According to LAK on r²SCAN+rVV10 geometries, 2H-WSe2 (P63/mmc) with Ge on 2.08% of the Se sites (6.7×10²⁰ cm⁻³) (bulk layered crystal, periodic array of neutral dopants, at the undoped r2SCAN+rVV10 lattice, no spin-orbit coupling) (remark: not checked against measurements) has an energy of the conduction valley at 0.25 of the way from K to H relative to the band edge in the undoped host of 0.263 eV, a Δ(E$_{valley}$ − E$_{CBM}$) on doping for the conduction valley at fraction 0.25 from K toward H of -0.010 eV and an E$_{VBM}$ − E$_v$(K) in the undoped host of 0.222 eV.

According to r²SCAN on r²SCAN+rVV10 geometries, 2H-WSe$_2$ (P63/mmc) substitutionally doped with zirconium to 6.7×10²⁰ cm⁻³ (4.17% of the tungsten sites) (layered bulk, neutral dopants in a periodic supercell, undoped r2SCAN+rVV10 lattice parameters, without SOC) (remark: not checked against measurements) has an energy of the conduction valley at 0.25 of the way from K to H relative to the band edge in the undoped host of 0.255 eV, a Δ(E$_{valley}$ − E$_{CBM}$) on doping for the conduction valley at fraction 0.25 from K toward H of 0.020 eV, an E$_{VBM}$ − E$_v$(K) in the undoped host of 0.225 eV and a change upon doping in how far the K valence valley lies below the VBM of -0.051 eV.

At the HSE06 on r²SCAN+rVV10 geometries level, 2H-WSe$_2$ (P63/mmc) substitutionally doped with sulfur to 6.7×10²⁰ cm⁻³ (2.08% of the selenium sites) (layered bulk, neutral dopants in a periodic supercell, undoped r2SCAN+rVV10 lattice parameters, without SOC) (remark: not checked against measurements) shows an energy of the conduction valley at 0.25 of the way from K to H relative to the band edge in the undoped host of 0.256 eV, a Δ(E$_{valley}$ − E$_{CBM}$) on doping for the conduction valley at fraction 0.25 from K toward H of -0.020 eV, an E$_{VBM}$ − E$_v$(K) in the undoped host of 0.190 eV and a change upon doping in how far the K valence valley lies below the VBM of 0.012 eV.